Calculated properties

Y5Sc4In4 in I4/m was studied in DFT (LDA), where its mean density of states in a window of roughly ±0.4 eV centred on E_F equals 1.174 states/eV per atom.

Within DFT-HSE06, a cobalt dopant on a platinum site (Co_Pt) (site 2 of 2) in FePt3 in P4/mmm (on 1 of 24 sublattice sites) is found to have a mean density of states in a window of roughly ±0.4 eV centred on E_F of 0.413 states/eV per atom, a spin polarisation near the Fermi level of 3.08 % and a maximum atom-resolved spin moment of 3.911 μB.

Within r2SCAN+SOC, a tin dopant on a lead site (Sn_Pb) in lead dioxide in Pnma (on 1 of 8 sublattice sites) is found to have a mean density of states in a window of roughly ±0.4 eV centred on E_F of 0.446 states/eV per atom.

Within HISS, a chlorine dopant on an oxygen site (Cl_O) (next to 2 Ir and 1 Ru) in RuIrO4 in Cmmm (on 1 of 16 sublattice sites) is found to have a mean density of states in a window of roughly ±0.4 eV centred on E_F of 0.255 states/eV per atom.

A zirconium dopant on a lanthanum site (Zr_La) in La2Zn4Ga3Sn in C222 (on 1 of 6 sublattice sites) was studied in DFT-r2SCAN, where its mean density of states in a window of roughly ±0.4 eV centred on E_F equals 0.259 states/eV per atom.

Within DFT-HSE06, an aluminum dopant on a gallium site (Al_Ga) in Pt4Zn3Ga in C2/m (on 1 of 4 sublattice sites) is found to have a mean density of states in a window of roughly ±0.4 eV centred on E_F of 0.177 states/eV per atom.

Within vdW-DF-cx, CaLa5S8 in I-4 is found to have a mean density of states in a window of roughly ±0.4 eV centred on E_F of 0.513 states/eV per atom.

Neutral antisite strontium on the zinc sublattice (Sr_Zn) in SrPtZn in P4/nmm (24-atom host supercell) was studied in v2-sregTM, where its mean density of states in a window of roughly ±0.4 eV centred on E_F equals 0.380 states/eV per atom.